Calculations on Ag₂HgSnSe₄ (I4̄2m, no. 121) with r2SCAN yield a heat of formation of -0.29 eV/atom. Experimentally, CdS (P63mc) has a = 4.14, c = 6.75 Å (wurtzite) and a density of 4.82 g/cm³ (300 K). With r2SCAN, we obtain for wurtzite cadmium(II) sulfide a lattice constant a of 4.168 Å, a lattice parameter c of 6.773 Å, a density of 4.709 g/cm3, a ⟨d_NN⟩ of 2.547 Å, a shortest S nearest-neighbour distance of 2.547 Å and a first-shell S bond distance (max.) of 2.552 Å. Calculations on RbCsAg₂Au₂P₂ (C2, no. 5) with PBEsol yield a hole conductivity effective mass (directional harmonic mean) of 0.247 m_0, a Hill shear modulus of 5.80 GPa, an E_VRH of 16.48 GPa, a maximum zone-centre vibrational frequency of the computational cell of 436.4 cm^-1, a mixing energy relative to RbCsAu₄P₂ and RbCsAg₄P₂ in the I4̄m2 structure of -7.063 meV atom⁻¹ and a Hill-averaged Poisson ratio of 0.420. With r2SCAN, we obtain for Pb₃Ge₂S₃Se₂ (R3m, no. 160) (at the lattice parameters of Pb₃Sn₂S₃Se₂) (remark: doubtful: the cells may differ in a second way, such as a distortion that only some of them made, so their differences needn't come from the stated change) a computed direct gap E_g,dir of 0.925 eV.